DFT-r2SCAN gives Sc5ZrIn6 (Immm) a distance between the nearest scandium and indium atoms of 3.13 Å and a distance between the nearest zirconium and indium atoms of 3.15 Å.
DFT-r2SCAN gives Sr2Pd4AuGa3 (P-4m2) (remark: metallic, and in good metals electrons carry most of the heat) a B/G of 6.01, a P-wave velocity V_P of 3.63 km/s, a transverse elastic wave velocity v_t of 1.34 km/s, an average sound velocity of 1.52 km/s, a Debye temperature T_D of 166 K and a minimum lattice thermal conductivity of 0.47 W/m·K.